TiCoNiSi6 in P3m1, Si-site Cu (Cu_Si) (next to 3 Co, 6 Si and 1 Ti), sublattice concentration 1/24 by DFT-PBE -> substitution energy 0.79 eV
Mg3O2Se in P-3m1, O-site P (P_O), sublattice concentration 1/8 by DFT-PBEsol (remark: doubtful: it includes the strain energy of another functional's geometry) -> substitution energy 4.89 eV
Ti6CN5 in P2/m, Ti-site Cr (Cr_Ti) (site 2 of 4), sublattice concentration 1/12 by DFT-PBEsol (remark: doubtful: it includes the strain energy of another functional's geometry) -> substitution energy 2.95 eV
Ru3IrNi2Al6 in P4mm, Ni-site Cu (Cu_Ni) (site 2 of 2), sublattice concentration 1/4 by rSCAN (remark: doubtful: it includes the strain energy of another functional's geometry) -> substitution energy 0.76 eV
chalcopyrite silver gallium diselenide in I-42d, Se-site As (As_Se), sublattice concentration 1/16 by SevenNet-0 (machine-learned potential) -> substitution energy 0.86 eV
MoSSe in P-3m1, Mo-site Sb (Sb_Mo), (0001) biaxial strain ε_∥ = -3% (ordered-cell indexing), 1 of 8 sublattice sites by PBE+D3(BJ) -> substitution energy 5.77 eV
WNbS2Se2 in P3m1, Nb-site Cr (Cr_Nb), sublattice concentration 1/4 by DFT (LDA) (remark: doubtful: it includes the strain energy of another functional's geometry) -> substitution energy 1.19 eV
sillimanite (Al2SiO5) in Pnma, O-site F (F_O) (next to 1 Si), sublattice concentration 1/20 by SevenNet-0+D3(BJ) (machine-learned potential) -> substitution energy 1.94 eV